BeGa₂GeN₄ (I4̄2m) was studied in DFT (r2SCAN), where its lowest mode Grüneisen parameter among Γ-point phonons above 50 cm⁻¹ equals 0.23, its Grüneisen parameter γ of the highest Γ-point mode equals 1.15, its frequency shift per unit pressure of the highest Gamma-point phonon equals 4.25 cm⁻¹ per GPa, its highest Γ-point phonon frequency without LO–TO splitting equals 738 1/cm, its dω/dP of the highest Raman-active mode equals 4.25 cm⁻¹ per GPa and its bulk modulus under hydrostatic pressure equals 200 GPa.
Within DFT (r2SCAN), CdIn₂GeN₄ (I4̄2m) is found to have a lowest mode Grüneisen parameter among Γ-point phonons above 50 cm⁻¹ of 0.01, a Grüneisen parameter γ of the highest Γ-point mode of 1.35, a frequency shift per unit pressure of the highest Gamma-point phonon of 6.37 cm⁻¹ per GPa, a highest Γ-point phonon frequency without LO–TO splitting of 707 1/cm, a dω/dP of the highest Raman-active mode of 6.37 cm⁻¹ per GPa and a bulk modulus under hydrostatic pressure of 150 GPa.
Within DFT (r2SCAN), Be2Mn2Al3Rh5Se16 (P2/m) is found to have a lowest mode Grüneisen parameter among Γ-point phonons above 50 cm⁻¹ of -0.34, a Grüneisen parameter γ of the highest Γ-point mode of 1.67, a frequency shift per unit pressure of the highest Gamma-point phonon of 8.36 cm⁻¹ per GPa, a highest Γ-point phonon frequency without LO–TO splitting of 426 1/cm, a dω/dP of the highest Raman-active mode of 9.13 cm⁻¹ per GPa and an upshift of the highest-wavenumber Raman line at 1% compressive linear strain of 23.4 1/cm.